DFT results

acetylacetone (enol) adsorbed on α-cristobalite SiO2(101) with 4.9 single silanols per nm², coverage 0.61 per nm², intact / r²SCAN+rVV10 / length of the shortest O-H···O H-bond, measured from the surface H atom to the acceptor 1.70 angstrom / largest Δr(C–O) upon adsorption 0.015 angstrom